tetragonal ZrHf$_{3}$O$_{8}$ [I$\bar{4}$2m] was studied in DFT (PBE) (remark: doubtful), where its orientationally averaged effective hole mass (harmonic average) equals 1.270 m₀.